Compound & Space group & Case & Functional & Surface energy [J/m2] \\
\hline
Ti2CuSi2 (301) & P4/mbm, #127 & - & DFT (r2SCAN) & 1.92 \\
SrWN3 (110) & C2/m, #12 & - & DFT (r2SCAN) & 0.97 \\
Sr2PdSn6 (203) & Cmce, #64 & - & DFT (r2SCAN) & 0.73 \\
BaYAgSe3 (011) & Cmcm, #63 & - & DFT (r2SCAN) & 0.46 \\
NiAs-type aluminum arsenide (11-22) & - & - & r2SCAN+rVV10 & 0.86 \\
La2Pd5Cu5 (102) & Pmmm, #47 & - & DFT (r2SCAN) & 1.52 \\
Hf2Mn3Ir (10-11) & R-3m, #166 & - & DFT (r2SCAN) & 2.19 \\
Mg6Cu2In (010) & Immm, #71 & - & DFT (LDA) & 0.80 \\
Sc4Te4Se (101) & C2/m, #12 & - & r2SCAN+rVV10 & 0.54 \\
inverse perovskite Yb3SnO (110) & - & - & r2SCAN+rVV10 & 1.46 \\
Hg3CdTe4 & P-43m & (100) surface & r2SCAN+rVV10 & 0.23 \\
Ru2IrO6 (0001) & P321, #150 & - & DFT (r2SCAN) & 1.63 \\
PbBi11F36 (011) & C2, #5 & - & DFT (r2SCAN) & 0.52 \\
HfTiAs (210) & Pnma, #62 & - & DFT (r2SCAN) & 1.73 \\
Y17Bi6SbO36 & P1 & (11-1) surface & DFT (r2SCAN) & 0.95 \\
TiIrZn & P63/mmc & (10-13) surface & DFT (r2SCAN) & 1.72 \\
SrAu2Al5 & Immm & (001) surface & DFT (r2SCAN) & 1.09 \\
MgPd & P4/mmm & (110) surface & DFT (r2SCAN) & 1.26 \\
Ca2Nb5O9 & P4/mmm & (001) surface & DFT (r2SCAN) & 1.02 \\
Lu2Co2Al (013) & Immm, #71 & - & DFT (r2SCAN) & 1.57 \\
pseudowollastonite-type strontium metasilicate (11-1) & - & - & r2SCAN+rVV10 & 0.97 \\
LaBN2 (011) & P-1, #2 & - & DFT (r2SCAN) & 1.16 \\
BiInSe3 (01-18) & R3m, #160 & - & r2SCAN+rVV10 & 0.41 \\
HfNi6Ge4 (20-21) & P-6m2, #187 & spin-paired calculation & DFT (r2SCAN) & 1.52 \\